Simulation summary

formula & space group & case & expt. & theory & remark & result \\
\hline
ilmenite CdSnO3 & R-3 & +2.4% uniaxial strain along [0001] & unstrained CdSnO3 (ilmenite, R-3): band gap 3.07 eV & HSE06@PBE & - & computed direct band gap 2.697 eV \\
NiMnFe$_{2}$B$_{4}$ & #6 & - & - & DFT (PBEsol) & - & density of states N(E) averaged over approximately E$_{F}$ ± 0.2 eV 0.457 states/eV per atom; spin polarisation in the vicinity of the Fermi level -45.94 %; maximum atom-resolved spin moment 1.479 μB \\
ordered Sc$_{0.25}$In$_{0.25}$Al$_{0.5}$N & #82 & +2.4% [001] uniaxial strain, lateral dimensions fixed & - & DFT (PBEsol) & without LO-TO splitting & top zone-centre optical mode 651 cm⁻¹ \\
ordered RbCuCl$_{1.5}$Br$_{1.5}$ & #8 & -1% uniaxial deformation along [100] & - & DFT (PBEsol) & - & volume 25.6 Å^3/atom \\